First-principles data

Cd impurity in molybdenum monocarbide (space group P-6m2, hexagonal) (Δμi ≤ 0 and vacancy E_f ≥ 0 as the only bounds on the rich limits, no limits from other compounds) was studied in optB86b-vdW on r2SCAN geometries (remark: the same calculation in r2SCAN missed its lab check; this route is in doubt), where its equilibrium Ea for C-vacancy-assisted diffusion from the ground-state site, Mo-rich equals 7.18 eV and its C-rich equilibrium activation enthalpy of diffusion via V_C, with its most stable site as the zero of energy equals 8.53 eV.
K on In's site in ZnInGaO4 (space group R3m) was studied in DD-RSH-CAM, where its free-to-bound emission linewidth at 300 K (electron capture in charge state 0) equals 0.66 eV.
A C atom (in C8H23OSb2Si2; bonded to 2 H, O and C) of the adsorbed product of the step O-Sb(OEt)2* + Sb(SiMe3)3 → O-Sb(OEt)(Sb(SiMe3)2)* + SiMe3(OEt) (earlier: Sb(OEt)3 binds at O-H and loses OEt as EtOH) on silanol-terminated SiO₂ (α-cristobalite, (101) face) with 4.9 single ≡Si–OH sites per nm² (adsorbed at a surface density of 0.61 × 10¹⁴ per cm²) was studied in r2SCAN ΔSCF on r2SCAN+rVV10 geometries (remark: not checked against measurements; the product may have lower forms; less sure, as electrons probably drifted into a level that the hole pulls down), where its core-level C 1s binding-energy shift (relative to C bonded to 2 H, O and C in gaseous Sb(OEt)3) equals 0.06 eV and its final-state (screening) part of the C 1s shift (relative to C bonded to 2 H, O and C in gaseous Sb(OEt)3) equals -0.72 eV.
SiH(NMe2)3 adsorbed on W(110), with half a layer of O in threefold hollows (2×1) (molecular adsorbate, areal density 0.88 nm⁻²) was studied in r2SCAN+rVV10 (remark: at best metastable, as a reacted form is lower in r2SCAN+rVV10), where its net QTAIM charge of the adsorbate equals 0.34 e and its adsorbate-induced work function change equals -1.27 eV.
The recoil ejection of AlCl from the surface of α-Al₂O₃ (0001) surface after substituting 2 Cl for O at 5.1 per square nanometre, starting from the bare surface (kick along the outward normal to the group fragment of 1 Al and 1 Cl as a whole with ligands that it shared with its neighbours, which has 2 Al-O, 2 Al-Cl and 1 Cl-Al bonds to the surface and whose Al lies 4.32 Å below the highest atom, 1.37 nm² cell at 0 K, one trajectory after a recoil of 9.972 eV, the departing fragment being the kicked atoms with any ligands that hung on them, less any that have broken away) was studied in r2SCAN molecular dynamics (remark: may be off, as the trajectory didn't conserve energy well), where its retarding force on the leaving fragment at 9.49 fs equals 5.21 eV/Å, its retarding force on the leaving fragment at 21.61 fs equals 4.86 eV/Å, its retarding force on the leaving fragment at 35.12 fs equals 3.76 eV/Å, its retarding force on the leaving fragment at 53.47 fs equals 3.41 eV/Å, its retarding force on the leaving fragment at 87.62 fs equals -0.43 eV/Å and its retarding force on the leaving fragment at 124.42 fs equals 0.22 eV/Å.
The reaction Bi (adatom) + P (top layer) → Bi (top layer) + P (adatom) (an adatom's exchange into the top layer) on InP(110) clean surface (1.47 nm² supercell) was studied in transition-state theory on RPBE//r2SCAN+rVV10 (remark: not checked against measurements), where its base-10 logarithm of the barrier-crossing rate constant in s⁻¹ at 400 °C equals 4.7, its base-10 logarithm of the barrier-crossing rate constant in s⁻¹ at 550 °C equals 6.2 and its base-10 logarithm of the barrier-crossing rate constant in s⁻¹ at 700 °C equals 7.3.
the second intermediate in the aqueous cleavage of the Si-Si bond of Si(OH)3-Si(SiH3)(GeH3)2 (a cluster model of SiGe) by water (3 further explicit waters, in pure water, associative path; at this point: with the bond broken and a new group on the center) was studied in ωB97M-V/SMD//B3LYP-D4, where its IAO charge on the central Si atom equals 1.96 e and its q_IAO(leaving Si) equals -0.45 e.
A C interstitial (Cᵢ) in tungsten disilicide (space group I4/mmm, tetragonal) (p(CH₄) = p(H₂) = 1 bar, assuming no compound formation) was studied in r2SCAN meta-GGA (remark: not checked against measurements), where its log10 of the equilibrium concentration of dissolved C in atoms per host atom at 100 °C equals -71.6, its log10 of the equilibrium concentration of dissolved C in atoms per host atom at 400 °C equals -37.2 and its log10 of the equilibrium concentration of dissolved C in atoms per host atom at 800 °C equals -21.0.